[Sn(C6H5O7)(H2O)]⁻ anion in water, distorted seesaw, singlet, ligand bound by 1 alcohol O and 2 carboxyl O, protonated at carboxyl O; ligand, in any protonation state: citrate by B3LYP-D4/C-PCM with no outer waters => bond length from Sn to the ligand's alcohol O 2.130 Å, shortest bond length from Sn to the ligand's carboxyl O 2.211 Å, longest bond length from Sn to the ligand's carboxyl O 2.273 Å, bond length from Sn to water 2.766 Å